Computed values

crystal & space group & theory & elastic constant C44 [GPa] & Poisson's ratio (Hill average) & longitudinal speed of sound in a polycrystal [km/s] & transverse speed of sound in a polycrystal [km/s] & elastic Debye temperature [K] \\
\hline
NbRh$_{8}$ & #139 & PET-OMat-S (machine-learned potential) & 166.7 & 0.270 & 5.897 & 3.309 & 450.2 \\